Relaxed structures from a DFT study of As on N's site at the perfect screw dislocation in BN (F-43m)

They can include metastable forms and reference structures, such as a clean host or a free molecule. Learned potentials proposed many of the starting structures, and made any amorphous part.

Carriers that the clean core traps (288 B and 288 N atoms, charge +1), relaxed in r2SCAN:
576
Lattice="13.5706 -12.5353 1.2763 13.1723 12.5353 -1.2763 0 0 10.2107" pbc="T T T"
N 7.884 5.993 -0.603
B 9.375 6.499 -0.477
N 9.375 8.05 -0.454
N 10.878 3.887 -0.351
N 16.784 6.029 -0.358
B 18.263 6.554 -0.434
N 15.316 3.932 -0.273
B 12.353 4.422 -0.309
B 16.784 4.471 -0.328
N 12.346 5.985 -0.334
B 13.82 6.522 -0.31
N 13.813 8.086 -0.285
B 10.853 8.578 -0.339
B 15.283 8.622 -0.279
N 10.847 10.136 -0.253
N 13.874 1.825 -0.155
B 15.327 2.369 -0.191
N 15.265 10.19 -0.2
B 12.304 10.68 -0.17
N 12.475 -0.289 0.031
N 16.868 -0.234 0.025
B 9.512 0.2 0.008
B 25.091 0.227 0.011
B 2.738 0.286 0.023
B 13.916 0.257 -0.016
B 16.922 -1.807 0.194
N 8.153 -0.387 0.245
B 7.04 0.392 0.244
N 2.706 1.852 0.167
N 11.047 -2.399 0.252
B 4.154 2.4 0.251
N 4.158 3.953 0.341
B 19.946 -3.904 0.514
N 19.945 -2.338 0.466
B 8.081 -1.868 0.481
N 7.129 1.862 0.512
B 22.022 2.333 0.48
N 22.011 3.892 0.51
B 5.636 4.476 0.459
B 7.13 6.533 0.605
B 6.575 -3.904 0.763
N 6.574 -2.338 0.81
B 21.453 -1.868 0.795
N 20.501 1.862 0.764
B 8.651 2.333 0.796
N 8.64 3.892 0.766
B 19.007 4.476 0.817
N 10.121 5.971 0.846
N 19.012 6.026 0.794
N 5.088 -4.42 0.862
N 17.53 3.953 0.935
B 10.129 4.412 0.867
B 11.601 6.501 0.921
B 16.038 6.545 0.941
N 11.597 8.061 0.948
N 21.524 -0.387 1.032
B 20.411 0.393 1.032
B 17.526 2.401 1.025
N 13.101 3.907 0.999
B 14.57 4.447 0.993
N 14.564 6.009 0.966
N 16.032 8.109 0.964
B 13.067 8.599 1.003
B 3.55 -1.807 1.082
N 11.661 1.799 1.081
N 16.077 1.852 1.109
B 13.12 2.342 1.08
N 13.053 10.163 1.083
B 14.509 10.706 1.12
N 25.846 -0.289 1.245
N 10.29 -0.318 1.343
N 14.67 -0.261 1.301
N 3.497 -0.234 1.252
N 19.07 -0.205 1.301
B 11.72 0.227 1.266
B 22.884 0.2 1.268
B 0.545 0.257 1.292
B 4.917 0.326 1.334
B 16.11 0.286 1.253
B 14.708 -1.829 1.433
N 11.86 -10.736 1.472
B 13.319 -10.194 1.472
B 13.266 -3.936 1.549
N 13.252 -2.372 1.469
B 10.3 -1.88 1.526
N 4.904 1.88 1.525
N 13.3 -8.628 1.553
B 14.769 -8.089 1.559
N 14.763 -6.526 1.587
B 11.8 -6.034 1.631
B 16.237 -5.99 1.611
N 11.796 -4.474 1.604
N 16.232 -4.427 1.589
B 17.707 -3.898 1.631
N 17.69 -2.326 1.551
B 19.156 -1.797 1.583
N 22.799 1.778 1.598
B 10.328 -8.123 1.686
N 10.32 -6.564 1.707
N 8.836 -2.42 1.701
B 6.361 2.413 1.708
N 19.211 -6.509 1.759
B 8.829 -3.956 1.773
N 6.387 3.944 1.785
B 7.329 -6.003 1.947
N 20.702 -4.446 1.874
B 21.256 4.439 1.875
N 7.33 -4.446 1.955
N 19.758 3.944 2.044
B 7.884 4.438 1.954
N 7.884 5.993 1.95
B 22.2 -3.955 2.056
N 22.207 -2.42 2.128
B 19.732 2.413 2.121
B 9.375 6.499 2.076
B 18.263 6.554 2.119
N 9.375 8.049 2.099
B 4.336 -3.898 2.198
B 5.785 -1.797 2.246
N 9.428 1.778 2.231
N 10.878 3.887 2.201
B 12.353 4.422 2.243
B 16.784 4.471 2.224
N 12.346 5.985 2.219
N 16.784 6.029 2.195
B 13.82 6.522 2.243
B 10.853 8.578 2.214
N 4.319 -2.326 2.278
B 23.672 -1.88 2.303
N 18.275 1.88 2.304
B 10.898 2.319 2.282
N 15.316 3.932 2.28
N 13.813 8.086 2.268
B 15.283 8.622 2.274
N 10.847 10.136 2.3
N 13.874 1.825 2.398
B 15.327 2.369 2.362
N 15.265 10.19 2.353
B 12.304 10.68 2.383
N 1.299 -0.261 2.528
N 23.661 -0.318 2.486
N 5.699 -0.206 2.528
B 13.916 0.257 2.536
B 18.288 0.327 2.495
N 12.475 -0.289 2.584
N 16.868 -0.234 2.577
B 9.512 0.2 2.561
B 25.091 0.227 2.563
B 2.738 0.286 2.576
N 14.073 -10.71 2.707
B 15.526 -10.166 2.743
B 12.503 -1.856 2.723
B 16.922 -1.807 2.747
N 2.706 1.853 2.72
B 11.097 -10.216 2.823
N 15.515 -8.603 2.826
N 14.012 -4.45 2.837
B 15.482 -3.913 2.831
N 11.046 -2.399 2.805
N 15.464 -2.346 2.753
N 8.153 -0.387 2.797
B 7.04 0.392 2.797
B 4.154 2.4 2.804
N 11.077 -8.648 2.904
B 12.553 -8.113 2.862
B 16.983 -8.064 2.881
N 12.545 -6.55 2.887
N 16.983 -6.506 2.91
B 14.019 -6.013 2.862
B 11.052 -3.957 2.891
N 4.158 3.953 2.893
B 9.574 -6.036 3.029
B 18.462 -5.982 2.987
N 9.574 -4.486 3.006
N 18.46 -4.42 2.966
N 19.945 -2.338 3.019
B 8.081 -1.868 3.034
B 22.022 2.334 3.033
B 5.635 4.476 3.012
B 19.946 -3.904 3.066
N 7.129 1.862 3.064
N 22.011 3.892 3.063
N 8.083 -6.543 3.155
B 7.13 6.533 3.158
B 6.575 -3.904 3.315
B 21.453 -1.868 3.347
N 20.501 1.862 3.317
B 8.651 2.333 3.349
N 8.64 3.892 3.319
N 19.012 6.026 3.346
N 5.088 -4.42 3.415
N 6.574 -2.338 3.363
B 10.129 4.412 3.42
B 19.007 4.476 3.37
N 10.121 5.971 3.398
N 17.53 3.953 3.488
B 14.57 4.447 3.546
N 14.564 6.009 3.518
B 11.601 6.501 3.474
B 16.038 6.545 3.494
N 11.597 8.061 3.501
N 16.032 8.109 3.517
B 3.55 -1.807 3.635
N 21.525 -0.387 3.584
B 20.411 0.393 3.585
N 11.661 1.799 3.633
B 13.12 2.342 3.633
B 17.526 2.401 3.578
N 13.101 3.907 3.552
B 13.067 8.599 3.556
N 13.053 10.163 3.636
N 16.077 1.852 3.661
B 14.509 10.706 3.672
N 25.846 -0.289 3.798
N 3.497 -0.234 3.804
B 11.72 0.227 3.818
B 22.884 0.2 3.821
B 0.545 0.257 3.845
B 16.11 0.286 3.806
N 10.29 -0.318 3.896
N 14.67 -0.261 3.853
N 19.07 -0.206 3.853
B 4.917 0.326 3.886
N 11.86 -10.736 4.024
B 13.319 -10.194 4.025
N 13.252 -2.372 4.022
B 14.708 -1.829 3.985
N 13.3 -8.628 4.106
B 14.769 -8.089 4.112
N 14.763 -6.526 4.139
N 16.232 -4.427 4.141
B 13.266 -3.936 4.102
N 17.69 -2.326 4.103
B 10.3 -1.88 4.078
B 19.157 -1.797 4.136
N 4.904 1.88 4.078
B 10.328 -8.123 4.238
B 11.8 -6.034 4.184
B 16.237 -5.99 4.164
N 11.796 -4.474 4.157
B 17.707 -3.898 4.183
N 22.799 1.778 4.151
N 10.32 -6.564 4.259
N 19.211 -6.509 4.311
B 8.829 -3.956 4.325
N 8.836 -2.42 4.253
B 6.361 2.413 4.261
N 6.387 3.944 4.337
N 20.702 -4.446 4.427
B 21.256 4.439 4.427
B 7.329 -6.003 4.5
N 7.33 -4.446 4.507
B 7.884 4.438 4.507
N 7.884 5.993 4.503
B 22.2 -3.956 4.609
N 19.758 3.944 4.597
B 9.375 6.499 4.629
N 22.207 -2.42 4.681
B 19.732 2.413 4.673
N 16.784 6.029 4.747
B 18.263 6.554 4.671
N 9.375 8.05 4.651
B 4.336 -3.898 4.751
N 4.319 -2.326 4.831
B 5.785 -1.797 4.798
N 9.428 1.778 4.784
B 10.898 2.319 4.835
N 10.878 3.887 4.754
N 15.316 3.932 4.832
B 12.353 4.422 4.796
B 16.784 4.471 4.777
N 12.346 5.985 4.771
B 13.82 6.522 4.795
N 13.813 8.086 4.821
B 10.853 8.578 4.766
B 15.283 8.623 4.827
B 23.672 -1.88 4.856
N 18.275 1.88 4.856
B 15.327 2.369 4.915
N 10.847 10.136 4.853
N 15.265 10.19 4.905
B 12.304 10.68 4.935
N 23.661 -0.318 5.038
B 18.288 0.327 5.048
N 13.874 1.825 4.951
N 1.299 -0.261 5.081
N 12.475 -0.289 5.136
N 5.699 -0.206 5.081
N 16.868 -0.234 5.13
B 9.512 0.2 5.114
B 25.092 0.227 5.116
B 2.738 0.286 5.129
B 13.916 0.257 5.089
N 14.073 -10.71 5.26
B 15.526 -10.166 5.296
N 15.464 -2.346 5.305
B 12.503 -1.856 5.275
B 16.922 -1.807 5.3
B 7.04 0.392 5.349
N 2.706 1.853 5.273
B 11.097 -10.216 5.376
N 15.515 -8.603 5.378
B 12.553 -8.113 5.415
B 16.983 -8.064 5.434
N 12.545 -6.55 5.439
B 14.019 -6.013 5.415
N 14.012 -4.45 5.39
B 11.052 -3.957 5.444
B 15.482 -3.913 5.384
N 11.046 -2.399 5.358
N 8.153 -0.387 5.35
B 4.154 2.4 5.357
N 4.158 3.953 5.446
N 11.077 -8.648 5.457
N 16.983 -6.506 5.463
B 18.462 -5.982 5.539
N 18.46 -4.42 5.519
B 9.574 -6.036 5.582
N 9.574 -4.486 5.559
B 19.946 -3.904 5.619
N 19.945 -2.338 5.571
B 8.081 -1.868 5.587
N 7.129 1.862 5.617
B 22.022 2.334 5.586
N 22.011 3.892 5.616
B 5.635 4.476 5.564
N 8.083 -6.543 5.708
B 7.13 6.533 5.711
B 6.575 -3.904 5.868
N 6.573 -2.338 5.915
B 21.453 -1.868 5.9
N 20.501 1.862 5.87
B 8.651 2.333 5.901
N 8.64 3.892 5.871
B 19.007 4.476 5.923
N 19.012 6.026 5.899
N 5.088 -4.42 5.968
N 17.53 3.953 6.041
B 10.129 4.412 5.972
N 10.121 5.971 5.951
B 11.601 6.501 6.026
B 16.038 6.545 6.046
N 21.525 -0.387 6.136
B 20.411 0.392 6.137
B 17.526 2.401 6.13
N 13.101 3.907 6.104
B 14.57 4.447 6.098
N 14.564 6.009 6.071
N 11.597 8.061 6.054
N 16.032 8.109 6.069
B 13.067 8.599 6.108
B 3.55 -1.807 6.187
N 11.661 1.799 6.186
N 16.077 1.852 6.214
B 13.12 2.342 6.186
N 13.053 10.163 6.188
B 14.509 10.706 6.225
N 10.29 -0.318 6.448
N 14.67 -0.261 6.406
N 25.846 -0.289 6.351
N 3.497 -0.234 6.357
N 19.07 -0.206 6.406
B 11.72 0.227 6.371
B 22.884 0.2 6.373
B 0.545 0.257 6.398
B 4.917 0.326 6.439
B 16.11 0.286 6.358
B 14.708 -1.829 6.538
N 11.86 -10.736 6.577
B 13.319 -10.194 6.578
N 13.252 -2.372 6.575
B 10.3 -1.88 6.631
N 4.904 1.88 6.631
N 13.3 -8.628 6.659
B 14.769 -8.089 6.665
N 14.763 -6.526 6.692
B 11.8 -6.034 6.737
B 16.237 -5.99 6.717
N 11.796 -4.474 6.709
N 16.231 -4.427 6.694
B 13.266 -3.936 6.655
B 17.707 -3.898 6.736
N 17.69 -2.326 6.656
B 19.156 -1.797 6.688
N 22.799 1.778 6.703
B 10.328 -8.123 6.791
N 10.32 -6.564 6.812
N 8.836 -2.42 6.806
B 6.361 2.413 6.813
N 19.211 -6.509 6.864
B 8.829 -3.956 6.878
N 6.387 3.944 6.89
N 20.702 -4.446 6.979
B 21.256 4.439 6.98
B 7.329 -6.003 7.052
N 7.33 -4.446 7.06
N 19.758 3.944 7.149
B 7.884 4.438 7.059
N 7.884 5.993 7.055
B 22.2 -3.955 7.162
N 22.207 -2.42 7.233
B 19.732 2.413 7.226
B 9.375 6.499 7.181
B 18.263 6.554 7.224
N 9.375 8.05 7.204
B 4.336 -3.898 7.304
N 9.428 1.778 7.336
N 10.878 3.887 7.307
B 12.353 4.422 7.349
B 16.784 4.471 7.33
N 12.346 5.985 7.324
N 16.784 6.029 7.3
B 13.82 6.522 7.348
B 10.853 8.578 7.319
N 4.319 -2.326 7.384
B 23.672 -1.88 7.409
B 5.785 -1.797 7.351
N 18.275 1.88 7.409
B 10.898 2.319 7.388
N 15.316 3.932 7.385
N 13.813 8.086 7.373
B 15.283 8.622 7.379
N 10.847 10.136 7.405
N 13.874 1.825 7.503
B 15.327 2.369 7.467
N 15.265 10.19 7.458
B 12.304 10.68 7.488
N 1.299 -0.261 7.634
N 23.661 -0.318 7.591
N 5.699 -0.206 7.634
B 13.916 0.257 7.642
B 18.288 0.327 7.601
N 12.475 -0.289 7.689
N 16.868 -0.234 7.683
B 9.512 0.2 7.666
B 25.091 0.227 7.669
B 2.738 0.286 7.681
N 14.073 -10.71 7.812
B 15.526 -10.166 7.848
B 12.503 -1.856 7.828
N 2.706 1.853 7.825
B 11.097 -10.216 7.928
N 15.515 -8.603 7.931
N 14.012 -4.45 7.942
B 15.482 -3.913 7.937
N 11.047 -2.399 7.91
N 15.464 -2.346 7.858
B 16.922 -1.807 7.852
N 8.153 -0.387 7.903
B 7.04 0.392 7.902
B 4.154 2.4 7.909
N 11.077 -8.648 8.009
B 12.553 -8.113 7.967
B 16.983 -8.064 7.986
N 12.545 -6.55 7.992
N 16.983 -6.506 8.016
B 14.019 -6.013 7.968
B 11.052 -3.957 7.997
N 4.158 3.953 7.999
B 9.574 -6.036 8.134
B 18.462 -5.982 8.092
N 9.574 -4.486 8.112
N 18.46 -4.42 8.072
N 19.945 -2.338 8.124
B 8.081 -1.868 8.139
B 22.022 2.333 8.138
B 5.636 4.476 8.117
B 19.946 -3.904 8.172
N 7.129 1.862 8.17
N 22.011 3.892 8.168
N 8.083 -6.543 8.26
B 7.13 6.533 8.263
B 6.575 -3.904 8.421
N 20.501 1.862 8.422
N 8.64 3.892 8.424
N 5.088 -4.42 8.52
N 6.574 -2.338 8.468
B 21.453 -1.868 8.452
B 8.651 2.333 8.454
B 10.129 4.412 8.525
B 19.007 4.476 8.475
N 10.121 5.971 8.504
N 19.012 6.026 8.452
N 17.53 3.953 8.593
N 14.564 6.009 8.624
B 11.601 6.501 8.579
B 16.038 6.545 8.599
N 11.597 8.061 8.606
N 16.032 8.109 8.622
B 3.55 -1.807 8.74
N 21.524 -0.387 8.689
B 20.411 0.392 8.69
N 11.661 1.799 8.739
B 13.12 2.342 8.738
B 17.526 2.4 8.683
N 13.101 3.907 8.657
B 14.57 4.447 8.651
B 13.067 8.599 8.661
N 13.053 10.163 8.741
N 16.077 1.852 8.767
B 14.509 10.706 8.778
N 25.846 -0.289 8.903
N 3.497 -0.234 8.91
B 11.72 0.227 8.924
B 22.883 0.2 8.926
B 16.11 0.286 8.911
N 10.29 -0.318 9.001
N 14.67 -0.261 8.959
N 19.07 -0.206 8.959
B 0.545 0.257 8.95
B 4.917 0.326 8.992
N 11.86 -10.736 9.13
B 13.319 -10.194 9.13
N 13.252 -2.372 9.127
B 14.708 -1.829 9.091
N 13.3 -8.628 9.211
B 14.769 -8.089 9.217
N 14.763 -6.526 9.245
N 16.232 -4.427 9.247
B 13.266 -3.936 9.208
N 17.69 -2.326 9.209
B 10.3 -1.88 9.184
B 19.156 -1.797 9.241
N 4.904 1.88 9.183
B 10.328 -8.123 9.344
B 11.8 -6.034 9.29
B 16.237 -5.99 9.269
N 11.796 -4.474 9.262
B 17.707 -3.898 9.289
N 22.799 1.778 9.256
N 10.32 -6.564 9.365
N 19.211 -6.509 9.417
B 8.829 -3.956 9.431
N 8.836 -2.42 9.359
B 6.361 2.412 9.366
N 6.387 3.944 9.443
N 20.702 -4.446 9.532
B 21.256 4.439 9.533
B 7.329 -6.003 9.605
N 7.33 -4.446 9.613
B 7.884 4.438 9.612
B 22.2 -3.955 9.714
N 19.758 3.944 9.702
N 22.207 -2.419 9.786
B 19.732 2.413 9.779
B 4.336 -3.898 9.856
N 4.319 -2.326 9.936
B 5.785 -1.797 9.904
N 9.428 1.778 9.889
B 10.898 2.319 9.94
B 23.671 -1.88 9.961
N 18.275 1.88 9.962
N 23.661 -0.318 10.144
N 1.299 -0.261 10.186
N 5.699 -0.206 10.186
B 18.288 0.327 10.153
N 14.073 -10.71 10.365
B 15.526 -10.166 10.401
N 15.464 -2.346 10.411
B 12.503 -1.856 10.381
B 11.097 -10.216 10.481
N 15.515 -8.603 10.484
B 12.553 -8.113 10.52
B 16.983 -8.064 10.539
N 12.545 -6.55 10.545
B 14.019 -6.013 10.52
N 14.012 -4.45 10.495
B 11.052 -3.957 10.549
B 15.482 -3.913 10.489
N 11.077 -8.648 10.562
N 16.983 -6.506 10.568
B 18.462 -5.982 10.645
N 18.46 -4.42 10.624
B 9.574 -6.036 10.687
N 9.574 -4.486 10.664
N 8.083 -6.543 10.813
